Simulation summary

| Formula | Space group | System | Method | Remark | Result |
|---|---|---|---|---|---|
| AlYLi<sub>2</sub>Se<sub>2</sub>S<sub>2</sub> | C2, #5 | - | r²SCAN | - | volume 23.9 Å³ per atom |
| AgAu<sub>2</sub>Cu<sub>2</sub> | C2/c, #15 | under biaxial strain of +1.5% in the (001) plane | r²SCAN | - | density of states within about 0.2 eV of the Fermi level 0.273 states/eV per atom; energy relative to the unstrained cell 3.505 meV/atom; mean in-plane stress, positive in tension 2.307 GPa |
| orthorhombic nickel monogermanide | - | under biaxial strain of +0.8% in the (010) plane | HSE06 | - | calculated band gap 0.00 eV |
| Ra2LaMoO6 | Fm-3m | - | PET-MAD-S 1.6 (machine-learned potential) | without LO-TO splitting | highest zone-center phonon frequency 1179 cm⁻¹ |